First-principles data

Pt₁₉Ag₆Au₅B₄ (Cm), (001) slab | RPBE (remark: on the PtAu2 side of (001), next to Pt) | E_a(CH₄(g) dissociative adsorption, RPBE): 1.37 eV | CH₄ dissociation TS energy (RPBE): 1.37 eV | final-state energy E_FS for CH₄ dissociation (adjacent fragments, RPBE): 1.14 eV